Within PBEsol on HSE06 geometries, a Be–S defect pair (BeAl–SN) in wurtzite aluminium nitride (P6_3mc) (charge +1, spin 1/2, about Cs symmetry, nucleus: N with 4 Al at 1.89 Å, 2.89 Å from the atom with the most spin) is found to have an isotropic ¹⁴N hfcc of 1.67 MHz, an axial part b of the ¹⁴N hyperfine interaction (A∥ = a_iso + 2b) of 2.67 MHz, a ¹⁴N nuclear quadrupole coupling constant of 0.26 MHz and a net spin within the atom's Voronoi cell of 0.050 electrons.